First-principles data

Compound, Case, Functional, 33 component of the piezoelectric strain tensor d [pm/V], 31 component of the piezoelectric strain tensor d [pm/V], 15 component of the piezoelectric strain tensor d [pm/V], "Thin-film piezoelectric coefficient d33,f along c, substrate-clamped [pm/V]"
"wurtzite AlN with Sc on 25% of the cation sites, with the dopants filling adjacent basal planes in turn", "stress-free, Al36Sc12N48 cell, single domain", HSE06, 6.8, -2.8, -6.1, 4.59